Task: estimate the r2SCAN+rVV10 result for the reaction O-H* + Si2Cl6 → O-Si(SiCl3)Cl2* + HCl (first ligand exchange; SiCl3 = trichlorosilyl) on chlorinated α-Al2O3(0001), with 5.1 terminal Cl and 5.1 bridging OH per nm² (1.37 nm² cell).
Answer: change in zero-point energy from the adsorbed initial state to the transition state -0.04 eV, ZPE correction to the TS energy (relative to separated reactants) -0.03 eV, ΔE_ZPE for reactant adsorption before reaction 0.01 eV and change in zero-point energy from isolated reactants to isolated products -0.13 eV

Q: What does r2SCAN+rVV10 give for the reaction Si-O-H* + InMe3 → Si-O-InMe2* + CH4 (next cycle's ligand exchange; following O-H* + SiCl4 → O-SiCl3* + HCl and then O-SiCl3* + H2O → O-SiCl2(OH)* + HCl and then O-SiCl2(OH)* + H2O → O-SiCl(OH)2* + HCl and then O-SiCl(OH)2* + H2O → O-Si(OH)3* + HCl; the grafted Si is bonded to one O of the surface) on (101) face of α-cristobalite (SiO2) bearing 4.9 single silanols (≡Si–OH) per square nanometre (periodic cell with a 1.63 nm² cross section)?
A: The change in zero-point energy from the adsorbed initial state to the transition state is -0.11 eV, the ZPE correction to the TS energy (relative to separated reactants) is -0.06 eV, the ΔE_ZPE for reactant adsorption before reaction is 0.05 eV and the change in zero-point energy from isolated reactants to isolated products is 0.04 eV.

Q: What does r2SCAN+rVV10 give for the etch step (*Cl)3(*O)(*OH)ZrCl → the surface without it + ZrCl4(g) (ZrCl4 leaving; once the site has reacted with 4 HCl) on bare monoclinic ZrO2(001) (1.07 nm² cell) (remark: the saddle covers only part of the step; the surface is metastable, as it has a lower form)?
A: The ZPE correction to Ea is -0.01 eV.

Task: estimate the r2SCAN+rVV10 result for the reaction OH* + H* → O* + H2(g) (elimination from an adsorbed fragment; the group's H leaves with the other site's H) at two neighbouring top atoms (In-OH and In-H) on otherwise H-covered InN(0001) (H on three top atoms in four, 1.30 nm² cell) (remark: the surface rearranged as it relaxed).
Answer: ZPVE correction to the activation barrier -0.09 eV and zero-point vibrational contribution to the energy of reaction to the separated products -0.18 eV